the gas-phase dissociation Mg(EtCp) → Mg + EtCp was studied in CCSD(T)//ωB97X-D3(BJ) (remark: not checked against measurements), where its bond dissociation energy D_0 equals 1.91 eV. Within PBE0-D3(BJ)//ωB97X-D3(BJ), gas-phase MnOBr fragmenting into MnO and atomic bromine (remark: not checked against measurements) is found to have a bond dissociation energy D_0 of 3.14 eV. Within PBE0-D3(BJ)//ωB97X-D3(BJ), the gas-phase dissociation MoMe(CO)2 → MoMe(CO) + CO (remark: not checked against measurements) is found to have a bond dissociation energy D_0 of 1.86 eV. Within B2GP-PLYP-D3(BJ)//ωB97X-D3(BJ), gas-phase W(CF₃)Cl₅ fragmenting into W(CF₃)Cl₄ and atomic chlorine (remark: not checked against measurements) is found to have a bond dissociation energy D_0 of 2.37 eV. Within CCSD(T)//ωB97X-D3(BJ), gas-phase CF₂Br₂ fragmenting into CFBr₂ and atomic fluorine (remark: not checked against measurements) is found to have a bond dissociation energy D_0 of 4.83 eV. Within B2GP-PLYP-D3(BJ)//ωB97X-D3(BJ), the gas-phase dissociation Hf(NMe2)(OH)2 → Hf(NMe2)(OH) + OH (remark: not checked against measurements) is found to have a bond dissociation energy D_0 of 5.48 eV. the dissociation of an isolated Al(allyl) molecule into atomic aluminum and an allyl radical was studied in B2GP-PLYP-D3(BJ)//ωB97X-D3(BJ) (remark: not checked against measurements), where its bond dissociation energy D_0 equals 2.63 eV. gas-phase GeClBr₃ fragmenting into GeClBr₂ and atomic bromine was studied in ωB97M-V//ωB97X-D3(BJ) (remark: not checked against measurements), where its bond dissociation energy D_0 equals 3.01 eV. Within B2GP-PLYP-D3(BJ)//ωB97X-D3(BJ), the gas-phase dissociation InMe2(NEt2) → InMe(NEt2) + CH3 (remark: not checked against measurements) is found to have a bond dissociation energy D_0 of 2.64 eV. Within PBE0-D3(BJ)//ωB97X-D3(BJ), the gas-phase dissociation NCl → N + Cl (remark: not checked against measurements) is found to have a bond dissociation energy D_0 of 3.00 eV. Within ωB97M-V//ωB97X-D3(BJ), gas-phase SiF₂ClBr fragmenting into SiF₂Br and atomic chlorine (remark: not checked against measurements) is found to have a bond dissociation energy D_0 of 4.92 eV. the gas-phase dissociation WCp2 → WCp + Cp was studied in ωB97M-V//ωB97X-D3(BJ) (remark: not checked against measurements; a ground state's spin is unsure; a structure keeps a stray imaginary mode), where its bond dissociation energy D_0 equals 6.05 eV. Within PBE0-D3(BJ)//ωB97X-D3(BJ), the gas-phase dissociation MoCl2(OMe) → MoCl(OMe) + Cl (remark: not checked against measurements) is found to have a bond dissociation energy D_0 of 4.21 eV. gas-phase SnH(OH)₃ fragmenting into Sn(OH)₃ and atomic hydrogen was studied in PBE0-D3(BJ)//ωB97X-D3(BJ) (remark: not checked against measurements), where its bond dissociation energy D_0 equals 2.89 eV. the gas-phase dissociation n-C3F7I → C2F5 + CF2I (parent molecule: heptafluoro-1-iodopropane) was studied in B2GP-PLYP-D3(BJ)//ωB97X-D3(BJ) (remark: not checked against measurements), where its bond dissociation energy D_0 equals 3.58 eV. gas-phase GeH₂(NH₃) fragmenting into GeH(NH₃) and atomic hydrogen was studied in CCSD(T)//ωB97X-D3(BJ) (remark: not checked against measurements), where its bond dissociation energy D_0 equals 3.03 eV. Within ωB97M-V//ωB97X-D3(BJ), the gas-phase dissociation TeCl(OiPr) → TeCl + OiPr (remark: not checked against measurements) is found to have a bond dissociation energy D_0 of 2.25 eV. the gas-phase dissociation W(O)Me2 → WMe2 + O was studied in CCSD(T)//ωB97X-D3(BJ) (remark: not checked against measurements; a ground state's spin is unsure), where its bond dissociation energy D_0 equals 7.72 eV. gas-phase AlClBr₂ fragmenting into AlClBr and atomic bromine was studied in B2GP-PLYP-D3(BJ)//ωB97X-D3(BJ) (remark: not checked against measurements), where its bond dissociation energy D_0 equals 4.17 eV. the gas-phase dissociation Mg(OH)(OiPr) → Mg(OH) + OiPr was studied in PBE0-D3(BJ)//ωB97X-D3(BJ) (remark: not checked against measurements), where its bond dissociation energy D_0 equals 3.83 eV. the gas-phase dissociation GaCl(OiPr) → Ga(OiPr) + Cl was studied in PBE0-D3(BJ)//ωB97X-D3(BJ) (remark: not checked against measurements), where its bond dissociation energy D_0 equals 2.25 eV. the gas-phase dissociation Et2S2 → CH3CH2S + CH3CH2S (parent molecule: diethyl disulfide) was studied in B2GP-PLYP-D3(BJ)//ωB97X-D3(BJ) (remark: not checked against measurements), where its bond dissociation energy D_0 equals 2.69 eV. Within CCSD(T)//ωB97X-D3(BJ), the gas-phase dissociation TaCl2Br → TaCl2 + Br (remark: not checked against measurements; a ground state's spin is unsure) is found to have a bond dissociation energy D_0 of 3.98 eV. Within r²SCAN-D4//ωB97X-D3(BJ), the gas-phase dissociation BH(OiPr) → B(OiPr) + H (remark: not checked against measurements) is found to have a bond dissociation energy D_0 of 2.62 eV.